With HSE06 on r2SCAN geometries, we obtain for HfO2 (hafnia) in P21/c, monoclinic (baddeleyite-type, a < b < c setting, β = 100°, fully relaxed uniaxial tension in the [001] direction) (remark: the same calculation in r2SCAN missed its lab check) an estimated ideal tensile strength σ_ideal at the r2SCAN peak-stress strain of 15.5 GPa.
With r2SCAN+rVV10, we obtain for the reaction O-[C4H12NSi]* + WF6 → O-WF5* + [C4H12NSi]F at a full inhibitor layer of bis(dimethylamino)dimethylsilane (bound by SiMe2(NMe2)2 + H* → SiC4H12N* + C2H7N; 2.1 per nm²), less one molecule per cell, on amorphous SiO2 with 4.1 OH per nm² (1.45 nm² cell) (remark: one patch of a glass that a learned potential made; the reference layer relaxed to a lower form; the slab has a lower form) a r‡(Si–F) for the reacting atoms of 1.89 angstrom, a r‡(W–O) for the reacting atoms of 2.12 angstrom, a r‡(Si–O) for the reacting atoms of 2.11 angstrom and a r‡(W–F) for the reacting atoms of 2.03 angstrom.
With harmonic transition-state theory on rev-vdW-DF2, we obtain for the reaction Ru(dmbd)* + O* → Ru(CH3C(CH)C(CH2)CH3)* + OH* on Ru(10-11) (dmbd: 2,3-dimethylbutadiene) (remark: this method missed its lab check on barriers) a base-10 logarithm of the per-site forward rate constant in s⁻¹ at 200 °C and unit coverages of -1.9, a base-10 logarithm of the per-site forward rate constant in s⁻¹ at 300 °C and unit coverages of 0.8, a base-10 logarithm of the per-site forward rate constant in s⁻¹ at 400 °C and unit coverages of 2.7 and a 300 °C reverse rate constant per site at unit coverages, log10(k/s⁻¹) of 2.2.
With DD-PBE0 on HSE06 geometries, we obtain for In on Si's site in 4H-SiC in P63mc (4H polytype, charge 0, spin 1/2, on the hexagonal site of Si, about C1 symmetry, nucleus: Si with 4 C at 1.85 to 1.89 Å, 1.85 Å from the atom with the most spin) (remark: the isotropic part lacks core polarization) a ²⁹Si isotropic hyperfine coupling constant of 16.3 MHz and an anisotropic ²⁹Si hyperfine constant b (A∥ = a + 2b) of 0.22 MHz.
Calculations on an isolated Ge atom on H–Si(111) with one H bonded to every outermost Si atom with r2SCAN+rVV10 yield an adatom–H bond length (shortest) at the lowest-barrier diffusion transition state of 1.97 angstrom, a height above the topmost atom of the clean surface at the saddle point of the lowest-barrier hop of 0.19 angstrom and a magnitude of the adatom's Hirshfeld spin moment at the transition state of the lowest-barrier hop of 0.00 Bohr magnetons.
With harmonic transition-state theory on optB88-vdW//rev-vdW-DF2, we obtain for the reaction Mo(CH2CHCH2)Cp(CO)2* → Mo(CH2CHCH2)Cp(CO)* + CO* on Mo(110) precovered with 2.9 CH2CHCH2 per nm² (surface cell area 1.75 nm²) (remark: the same calculation in rev-vdW-DF2 missed its lab check on clean surfaces' barriers; the layer rearranges into a higher form than its reference, and a lower one may exist; an adsorbed state may be short-lived; the search may have missed a lower arrangement of the layer; only an estimate, as no saddle converged; may be too fast, as any rise to the separated fragments isn't counted) a log10 k_f(200 °C) in s⁻¹ of 7.4, a log10 k_f(300 °C) in s⁻¹ of 8.3 and a log10 k_f(400 °C) in s⁻¹ of 9.0.
With r²SCAN, we obtain for the Al-terminated θ-CuAl2(110)/N/Al2-terminated θ-CuAl2(110) junction with 8.2 N atoms/nm² (written bottom/top, parallel close-packed rows) (remark: an idealized interface; a lower structure may exist) a shortest N-Al contact of 1.84 angstrom and a shortest N-Cu contact of 3.04 angstrom.
Calculations on one impact of a neutral 25 eV He atom on clean W(100) (projectile launched perpendicular to the surface, aimed to miss top-layer tungsten by 0.53 Å and tungsten 1.5 Å deep by 1.73 Å, 0 K substrate, depths taken from the highest host atom, negative above it) with r2SCAN molecular dynamics (remark: one trajectory, not a mean) yield a shortest projectile–atom distance in the 0.4 fs snapshot of 3.51 angstrom, a shortest projectile–atom distance in the 2.2 fs snapshot of 2.87 angstrom, a shortest projectile–atom distance in the 4.1 fs snapshot of 2.24 angstrom, a shortest projectile–atom distance in the 6 fs snapshot of 1.61 angstrom, a shortest projectile–atom distance in the 8.5 fs snapshot of 1.04 angstrom and a shortest projectile–atom distance in the 11.1 fs snapshot of 1.55 angstrom.
With HSE06 on r2SCAN geometries, we obtain for an In atom (bonded to 5 O and 1 H; to 6 O without the defect; 1.92 Å from the defect) at an O vacancy holding one H (charge +1; as H on metal; the missing O was bonded to 1 In, 1 Ga and 2 Zn; nearest metals Zn at 2.1 Å, Ga at 2.1 Å, In at 2.1 Å, Zn at 2.3 Å and Zn at 3.3 Å) in amorphous InGaZnO4 (remark: such values missed their lab check, which had only other elements; a learned potential made the glass; the sign means little, as η is near 1) a ¹¹⁵In quadrupole coupling C_Q (eQV_zz/h) of -131 MHz.
With RPBE//r2SCAN+rVV10, we obtain for the reaction Si3H8(g) → Si2H5* + SiH3* (dissociative adsorption; Si2H5 goes to the Ge atom and SiH3 to the Si atom) at the two atoms of one dimer (bare Si and bare Ge) on 2×1-reconstructed Si(001), otherwise H-terminated (2.36 nm² surface cell) (remark: not checked against measurements) a pre-reaction adsorption energy, negative when bound of 0.20 eV and a reaction energy relative to the separated reactants of -1.43 eV.
With LDA, we obtain for monoclinic (P21/c) ZrO2 (clamped to the polar phase's (111) plane at -3% biaxial strain, in its own lowest orientation) (remark: not checked against measurements) a shortest lattice parameter of the pseudocubic cell of 5.056 angstrom, an intermediate edge length of the pseudocubic cell of 5.079 angstrom and a longest pseudocubic lattice parameter of 5.193 angstrom.
Calculations on the gas-phase dissociative ionization e⁻ + TaCl3(OEt) → TaCl3⁺ + OEt + 2 e⁻ with B2GP-PLYP-D3(BJ)//ωB97X-D3(BJ) (remark: not checked against measurements; a structure keeps a stray imaginary mode) yield a 0 K thermochemical limit for the reaction of 12.17 eV.
Calculations on a free-standing (001) slab of polar orthorhombic (Pca21) Hf0.5Zr0.5O2 with 6 cation layers (polar axis c, Hf and Zr in alternate planes, with 1 × (O replaced by N on the positive face and H⁺ added on the negative face) per 26 Å² cell) with r2SCAN+rVV10 (remark: not checked against measurements) yield a relaxation of the metal-layer spacing d_1,2 compared with the bulk crystal (first layer on the positive side of the polarization) of -3.3 %, a relaxation of the metal-layer spacing d_2,3 compared with the bulk crystal (first layer on the positive side of the polarization) of 1.0 %, a relaxation of the metal-layer spacing d_3,4 compared with the bulk crystal (first layer on the positive side of the polarization) of -0.2 %, a relaxation of the metal-layer spacing d_4,5 compared with the bulk crystal (first layer on the positive side of the polarization) of 0.5 % and a relaxation of the metal-layer spacing d_5,6 compared with the bulk crystal (first layer on the positive side of the polarization) of -1.2 %.
With RPBE//rev-vdW-DF2, we obtain for *SiClCH3 → *SiCH3 + *Cl on the Ni/Si-terminated NiSi(111) facet a transition-state energy relative to the adsorbed reactant of 0.45 eV.
Calculations on COH on the (211) surface of rhodium with rev-vdW-DF2 yield a net QTAIM charge on the adsorbate of -0.20 e, a ΔΦ upon adsorption (1 adsorbate per 1.07 nm²) of -0.16 eV and a highest adsorbate normal-mode frequency (harmonic approximation) of 3541 1/cm.
With r2SCAN ΔSCF on HSE06+D3(BJ) geometries, we obtain for a Sn atom (bonded to 4 O at 2.17 to 2.25 Å; 6.5 Å into the SnO from the interface) in a stack of a-Al2O3-coated SnO(001) (remark: atoms' shifts narrowly missed their lab check; one small model of the interface) a Sn 3d binding energy shift relative to the average inside the SnO layer of -0.02 eV.
With detailed balance with unit sticking on r2SCAN+rVV10//rev-vdW-DF2, we obtain for cyclo[C(CHCH3)CHCHCHCH] adsorbed on Ir(211) (remark: the same calculation in rev-vdW-DF2 missed its lab check on binding energies) a log10 of the desorption rate constant in s⁻¹ at 200 °C of -28.4, a log10 of the desorption rate constant in s⁻¹ at 300 °C of -20.1 and a log10 of the desorption rate constant in s⁻¹ at 400 °C of -14.3.
With B3LYP-D4/C-PCM, we obtain for the 2nd TS of In-O scission in In2O3 wet etching (etchant HCl, water solvent, cluster model InF2(H2O)-OIn(OH)2(H2O)) (3 further explicit waters, etchant at 1 mol/L, its parts already together, a path on which the metal first binds the new group; at this point: In-O breaks) an interatomic distance r(In-O) for the bond to the departing group of 3.042 angstrom and an absolute value of the imaginary frequency of 100 1/cm.
Calculations on the first transition state in the aqueous cleavage of the Si-H bond of Si-H on the dimer of a nine-atom cage cut from Si(100) and capped with H (a cluster model of silicon) by HF2⁻ (3 further explicit waters, etchant at 1 mol/L, associative path; at this point: Si-F forms) with B3LYP-D4/C-PCM yield an interatomic distance r(Si-H) for the bond to the departing group of 1.483 angstrom, an absolute value of the imaginary frequency of 107 1/cm, a Si···F distance for the bond being formed of 2.295 angstrom and an angle between the incoming and leaving groups at the reaction center of 77 degrees.
Calculations on D022 TaNi3 (relaxed using the r2SCAN functional) with PBEsol yield a ballistic conductance per unit area across the (001) plane of 0.502 ×10¹⁵ S/m², a ballistic conductance per unit area across the (100) plane of 0.564 ×10¹⁵ S/m², a ballistic conductance per unit area across the (110) plane of 0.614 ×10¹⁵ S/m², a ballistic conductance per unit area across the (101) plane of 0.552 ×10¹⁵ S/m² and a ballistic conductance per unit area across the (111) plane of 0.600 ×10¹⁵ S/m².
With HSE06, we obtain for interstitial Ni in C in Fd-3m (neutral) (remark: from a small supercell, whose images affect the defect strongly; rough, as an atom is too loosely held to be harmonic) an on-site IFC of Ni (softest axis) of 5.6 eV/Å², an on-site force constant of Ni along the intermediate principal axis of 56.5 eV/Å² and a maximum principal value of the onsite force-constant tensor Φ_ii of the nickel atom of 56.5 eV/Å².
With rev-vdW-DF2, we obtain for splitting of chemisorbed CH2CHCH into adsorbed CHCHCH and a hydrogen adatom on Al-terminated RuAl(100) (remark: this method missed its lab check) a transition-state energy relative to the adsorbed reactant of 1.37 eV.
Calculations on cleavage of the HfF2(NH3)–F bond in gas-phase HfF3(NH3) with CCSD(T)//ωB97X-D3(BJ) (remark: not checked against measurements; the spin-orbit correction may lower a closed shell slightly too much) yield a bond dissociation energy at 0 K of 6.58 eV.
With detailed balance with unit sticking on RPBE//rev-vdW-DF2, we obtain for AlHF2 adsorbed on Al/Co-terminated CoAl(110) (remark: the same calculation in rev-vdW-DF2 missed its lab check on binding energies) a log10 of the desorption rate constant in s⁻¹ at 200 °C of -4.5, a log10 of the desorption rate constant in s⁻¹ at 300 °C of -0.8 and a log10 of the desorption rate constant in s⁻¹ at 400 °C of 1.8.